HfSiO$_{4}$/Si(001), mean line of the regular Si atoms inside the Si in a stack; PBEsol on HSE06 geometries (remark: one small model of the interface; the frozen core made Si's shifts 12% too large in test molecules); SD of the initial-state Si 2p CLS over atomic sites: 0.08 eV
SiO$_{2}$/Si(110), mean line of the regular Si atoms inside the amorphous SiO2 in a stack; PBEsol on HSE06 geometries (remark: one small model of the interface; the frozen core made Si's shifts 12% too large in test molecules); SD of the initial-state Si 2p CLS over atomic sites: 0.13 eV